DFT results

amorphous In-Zn mixed oxide with a molar In-to-Zn ratio of 1:2, O atom (bonded to 2 In and 3 Zn; 2.81 Å from the defect) at interstitial H (charge -1; as H on metal; nearest metals Zn at 1.5 Å, In at 2.2 Å, Zn at 2.5 Å, In at 2.6 Å and Zn at 2.8 Å)
functional: r2SCAN
remark: not checked against measurements; a learned potential made the glass; usually not the lowest form at this charge; includes a lasting rearrangement of the glass; without the cell's charged background, about 0.2 eV higher per unit of positive charge; with the core hole its sign may differ
initial-state ΔBE(O 1s) vs. the O mean in the defect-free film: 0.07 eV
initial-state contribution to the O 1s binding energy shift, referenced to the same atom with no defect present: 0.05 eV

a-InGaZnO4 at a low density of 5.24 g/cm³, O atom (bonded to 1 In and 2 Ga; 2.90 Å from the defect) at interstitial H (charge +1; as a hydroxyl; nearest metals Zn at 2.4 Å, In at 2.6 Å, In at 2.9 Å, In at 3.1 Å and Ga at 3.2 Å)
functional: r2SCAN
remark: not checked against measurements; a learned potential made the glass; without the cell's charged background, about 0.2 eV higher per unit of positive charge; with the core hole its sign may differ
initial-state ΔBE(O 1s) vs. the O mean in the defect-free film: 0.34 eV
initial-state contribution to the O 1s binding energy shift, referenced to the same atom with no defect present: 0.09 eV

amorphous Ga-Zn mixed oxide with a molar Ga-to-Zn ratio of 5:1, O atom (bonded to 2 Ga; 3.23 Å from the defect) at an O vacancy holding one H (charge +1; as H on metal; the missing O was bonded to 3 Ga; nearest metals Ga at 1.7 Å, Ga at 1.8 Å, Ga at 2.2 Å, Ga at 3.5 Å and Ga at 3.5 Å)
functional: r2SCAN
remark: not checked against measurements; a learned potential made the glass; without the cell's charged background, about 0.2 eV higher per unit of positive charge; with the core hole its sign may differ
initial-state ΔBE(O 1s) vs. the O mean in the defect-free film: -0.90 eV
initial-state contribution to the O 1s binding energy shift, referenced to the same atom with no defect present: 0.01 eV

non-crystalline In–Ga–Zn oxide with [In]:[Ga]:[Zn] = 2:1:2, O atom (bonded to 2 In and 2 Zn; 3.09 Å from the defect) at interstitial H (charge +1; as a hydroxyl; nearest metals In at 2.5 Å, Zn at 2.7 Å, In at 2.8 Å, Ga at 2.9 Å and In at 3.1 Å)
functional: r2SCAN
remark: not checked against measurements; a learned potential made the glass; without the cell's charged background, about 0.2 eV higher per unit of positive charge; with the core hole its sign may differ
initial-state ΔBE(O 1s) vs. the O mean in the defect-free film: 0.65 eV
initial-state contribution to the O 1s binding energy shift, referenced to the same atom with no defect present: 0.06 eV

amorphous In-Ga mixed oxide with a molar In-to-Ga ratio of 1:5, O atom (bonded to 2 In and 1 Ga; 3.09 Å from the defect) at interstitial H (charge -1; as H on metal; nearest metals Ga at 1.7 Å, In at 2.0 Å, Ga at 3.1 Å, Ga at 3.2 Å and Ga at 3.2 Å)
functional: r2SCAN
remark: not checked against measurements; a learned potential made the glass; usually not the lowest form at this charge; includes a lasting rearrangement of the glass; without the cell's charged background, about 0.2 eV higher per unit of positive charge; with the core hole its sign may differ
initial-state ΔBE(O 1s) vs. the O mean in the defect-free film: -0.26 eV
initial-state contribution to the O 1s binding energy shift, referenced to the same atom with no defect present: 0.03 eV

amorphous Ga2O3, O atom (bonded to 3 Ga; 3.46 Å from the defect) at interstitial H (charge -1; as a hydroxyl; nearest metals Ga at 2.5 Å, Ga at 2.5 Å, Ga at 2.8 Å, Ga at 3.0 Å and Ga at 3.0 Å)
functional: r2SCAN
remark: not checked against measurements; a learned potential made the glass; metals trap two of the electrons, and in HSE06 such forms are almost never as stable as charge +1; includes a lasting rearrangement of the glass; without the cell's charged background, about 0.2 eV higher per unit of positive charge; with the core hole its sign may differ
initial-state ΔBE(O 1s) vs. the O mean in the defect-free film: 0.71 eV
initial-state contribution to the O 1s binding energy shift, referenced to the same atom with no defect present: -0.15 eV

amorphous In-Ga mixed oxide with a molar In-to-Ga ratio of 3:1, O atom (bonded to 3 In and 1 Ga; to 2 In and 1 Ga without the defect; 3.61 Å from the defect) at interstitial H (charge -1; as H on metal; nearest metals In at 1.7 Å, Ga at 2.3 Å, In at 3.0 Å, Ga at 3.2 Å and Ga at 3.2 Å)
functional: r2SCAN
remark: not checked against measurements; a learned potential made the glass; the structure isn't a minimum in HSE06; usually not the lowest form at this charge; includes a lasting rearrangement of the glass; without the cell's charged background, about 0.2 eV higher per unit of positive charge; with the core hole its sign may differ
initial-state ΔBE(O 1s) vs. the O mean in the defect-free film: -0.04 eV
initial-state contribution to the O 1s binding energy shift, referenced to the same atom with no defect present: 0.21 eV

non-crystalline In–Ga–Zn oxide with [In]:[Ga]:[Zn] = 1:3:6, O atom (bonded to 4 Zn; 3.81 Å from the defect) at interstitial H (charge -1; as a hydroxyl; nearest metals Zn at 2.4 Å, Zn at 2.5 Å, Zn at 2.6 Å, Ga at 2.6 Å and Zn at 3.0 Å)
functional: r2SCAN
remark: not checked against measurements; a learned potential made the glass; metals trap two of the electrons, and in HSE06 such forms are almost never as stable as charge +1; includes a lasting rearrangement of the glass; without the cell's charged background, about 0.2 eV higher per unit of positive charge; with the core hole its sign may differ
initial-state ΔBE(O 1s) vs. the O mean in the defect-free film: -0.22 eV
initial-state contribution to the O 1s binding energy shift, referenced to the same atom with no defect present: -0.33 eV

non-crystalline In–Ga–Zn oxide with [In]:[Ga]:[Zn] = 5:1:6, O atom (bonded to 2 In, 1 Ga and 1 Zn; 3.89 Å from the defect) at interstitial H (charge +1; as a hydroxyl; nearest metals Zn at 2.5 Å, Zn at 2.6 Å, In at 2.7 Å, In at 3.0 Å and Zn at 3.3 Å)
functional: r2SCAN
remark: not checked against measurements; a learned potential made the glass; without the cell's charged background, about 0.2 eV higher per unit of positive charge; with the core hole its sign may differ
initial-state ΔBE(O 1s) vs. the O mean in the defect-free film: 0.85 eV
initial-state contribution to the O 1s binding energy shift, referenced to the same atom with no defect present: 0.21 eV

non-crystalline In–Ga–Zn oxide with [In]:[Ga]:[Zn] = 5:1:3, O atom (neighbours Zn at 1.96 Å (which has 4 O), Zn at 1.98 Å (4 O), In at 2.16 Å (5 O), In at 2.28 Å (6 O)), defect-free quenched configuration #3
functional: r2SCAN
remark: not checked against measurements; a learned potential made the glass
initial-state ΔBE(O 1s) vs. the O mean in the defect-free film: 0.37 eV

non-crystalline In–Ga–Zn oxide with [In]:[Ga]:[Zn] = 1:1:2, O atom (bonded to 1 Ga and 2 Zn; 3.51 Å from the defect) at interstitial H (charge -1; as a hydroxyl; nearest metals Zn at 2.5 Å, Zn at 2.5 Å, Zn at 2.6 Å, Ga at 2.7 Å and In at 2.8 Å)
functional: r2SCAN
remark: not checked against measurements; a learned potential made the glass; metals trap two of the electrons, and in HSE06 such forms are almost never as stable as charge +1; includes a lasting rearrangement of the glass; without the cell's charged background, about 0.2 eV higher per unit of positive charge; with the core hole its sign may differ
initial-state ΔBE(O 1s) vs. the O mean in the defect-free film: -0.56 eV
initial-state contribution to the O 1s binding energy shift, referenced to the same atom with no defect present: -0.06 eV

amorphous In-Ga-Zn oxide (In:Ga:Zn = 3:1:1), O atom (bonded to 3 In and 1 Zn; to 4 In and 1 Zn without the defect; 2.92 Å from the defect) at an O vacancy (charge +2; the missing O was bonded to 2 In and 2 Zn; nearest metals Zn at 2.2 Å, Zn at 2.7 Å, In at 2.9 Å, Ga at 3.1 Å and Ga at 3.1 Å)
functional: r2SCAN
remark: not checked against measurements; a learned potential made the glass; without the cell's charged background, about 0.2 eV higher per unit of positive charge; with the core hole its sign may differ
initial-state ΔBE(O 1s) vs. the O mean in the defect-free film: -0.12 eV
initial-state contribution to the O 1s binding energy shift, referenced to the same atom with no defect present: 0.42 eV